Simulation summary

| Compound | Space group | System | Method | Remark | Result |
|---|---|---|---|---|---|
| Ba2SrWO6 | R-3, #148 | Vac_{Ba}^{×} defect, supercell of 30 atoms | BLYP | - | net spin moment of the cell 1.993 μB; largest spin moment on one atom 0.549 μB |
| GaAl2N3 | P6_3mc, #186 | Vac_{Al}^{×} defect (site 2 of 2), supercell of 48 atoms | DFT (LDA) | doubtful: the moment doesn't fit the electron count, so bands are partly filled on this k-mesh | net spin moment of the cell 1.44 μB; largest spin moment on one atom 0.282 μB |
| LaSO | Cmce, #64 | N_{S} defect, 8.33% N doping | DFT-PBEsol | doubtful | net spin moment of the cell 1 μB |
| MgZn2O3 | P3m1, #156 | Fe_{Zn} defect (site 4 of 4), 8.33% Fe doping | BLYP | doubtful: the moment doesn't fit the electron count, so bands are partly filled on this k-mesh | net spin moment of the cell 4.188 μB; largest spin moment on one atom 3.639 μB |